compound, system, functional, remark, result
AlP (F-43m) with Si on 1.56% of the P sites (3.8×10²⁰ cm⁻³), "periodic array of neutral dopants, at the undoped r2SCAN lattice, site symmetry -43m, no spin-orbit coupling", DFT-r2SCAN, "not checked against measurements; another form is close in energy, and other methods may prefer it; its carriers are neither clearly free nor bound; the valence band edge is ill-defined", calculated VBM-referenced mean energy of the in-gap impurity band (IB) for minority spin 0.25 eV; calculated offset from the valence band maximum to the lower edge of the minority-spin in-gap dopant band 0.14 eV; calculated top of the minority-spin in-gap impurity band relative to the VBM 0.34 eV; band filling of the minority-spin impurity states in the gap 52 %; Si character of the minority-spin in-gap impurity band 21 %; total projected weight on Si's neighbors of the in-gap impurity states in the minority spin channel 15 %
F-43m AlAs containing 6.8×10²⁰ cm⁻³ of O_As defects (3.12% of As sites), "periodically repeated neutral impurity with 3m point symmetry, at the pure host's r2SCAN lattice constants, SOC not included", LAK on r2SCAN geometries, not checked against measurements, calculated VBM-referenced mean energy of the in-gap impurity band (IB) for minority spin 2.12 eV; calculated offset from the valence band maximum to the lower edge of the minority-spin in-gap dopant band 1.71 eV; calculated top of the minority-spin in-gap impurity band relative to the VBM 2.24 eV; band filling of the minority-spin impurity states in the gap 0.0 %; O character of the minority-spin in-gap impurity band 11 %; total projected weight on O's neighbors of the in-gap impurity states in the minority spin channel 32 %